Simulation summary

With DFT (r2SCAN), we obtain for a neutral missing In atom (V_{In}) in intermetallic SrPdIn4 (space group No. 63) (In-rich chemical potential, lattice site 4c, frac. coords. [0, 0.57, 0.25]) a unrelaxed formation energy of 1.16 eV and a change of net moment of 0.0 μB. With hybrid DFT (HSE06), we obtain for a random solid solution of Zr0.125Ti0.875O2 (space group No. 61) a calculated band gap with spin-orbit coupling of 3.99 eV and a calculated gap bowing of 0.72 eV. With hybrid DFT (HSE06), we obtain for the Cu3AsS4(100) surface (space group No. 31) (CuAsS2-terminated, with Cu2S2 beneath, from the bulk band edges) an electron affinity of 5.08 eV. Calculations on K on Ba's site in BaAl2Sb2O7 (space group R32) (in the growth that favours it most) with r²SCAN with HSE06 band edges (remark: further charges may be stable) yield a formation energy with Fermi level in mid gap of 1.34 eV. Calculations on the complex formed by H in an interstitial position and a missing Si atom (H_{i}–V_{Si}) in zircon-type HfSiO4 with PBE0 (remark: the host may rearrange around v_Si–H_i(+1); v_Si(0) can rearrange into a lower defect; v_Si can rearrange into a lower defect) yield a binding energy (positive if they attract) (v_Si(0) + H_i(+1) → v_Si–H_i(+1)) of 2.61 eV. Calculations on P on In's site in CuPt-ordered InGaP2 (space group R3m) with r²SCAN with HSE06 band edges (remark: further charges may be stable) yield a unpaired electrons (charge +2) of 0.00, a unpaired electrons (charge +1) of 1 and a unpaired electrons (charge 0) of 0.00. Calculations on an Al atom occupying a Ge lattice site (Al_{Ge}) in double perovskite La2MgGeO6 with r²SCAN with HSE06 band edges yield a transition level above valence band (0/-1) of 0.90 eV and a transition level below conduction band (0/-1) of 5.10 eV. With DFT (r2SCAN), we obtain for the intermetallic Fe7Co(112) surface (space group No. 12) (Fe7Co-terminated, with Fe7Co beneath) an outer atoms move out from slab middle (Fe) of -0.01 Å and an outer atoms move out from slab middle (Co) of -0.10 Å. With hybrid DFT (HSE06), we obtain for a random solid solution of HfS1.875Se1.125 (space group No. 11) a gaps to the conduction edge at other points (zone-boundary point k = (0.5, 0, 0)) of 1.72 eV and a gaps to the conduction edge at other points (zone-boundary point k = (0.5, 0, −0.5)) of 1.75 eV. With DFT (r2SCAN), we obtain for Zn on a lattice site (Zn_{Si}) in c-Si (remark: at or just beyond a band edge in HSE06) a transition level above valence band (+1/0) of -0.06 eV. Calculations on the (001) surface plane of lithium neodymium silicide (Li2Nd2Si3) (space group No. 63) (Li-terminated, with Si beneath) with DFT (r2SCAN) yield a tensile surface stress averaged over directions of 1.8 N/m. Calculations on the Cs3NpO4(OH)2·3H2O(11-1) surface (space group No. 15) (H-terminated, with 2 Cs, CsO2, O, OH, 2 H, O3H, H, H and O2H beneath, from the bulk band edges) with hybrid DFT (HSE06) yield an ionization potential of 5.85 eV.